Computed values

amorphous InGaZnO4 with a low mass density of 5.24 g cm⁻³, H on metal at an O vacancy holding two H (charge +2) / LAK on r²SCAN geometries (remark: such values missed their lab check, which had only other elements; a learned potential made the glass; some sites include a lasting rearrangement of the glass) / magnitude of the ²H NQCC C_Q, 8-site average 0.071 MHz / ²H C_Q magnitude (min. of 8 sites) 0.052 MHz / ²H nuclear quadrupole coupling constant C_Q (absolute value, maximum over 8 sites) 0.081 MHz / ²H NQCC (C_Q) magnitude scatter (1σ, N = 8 sites) 0.011 MHz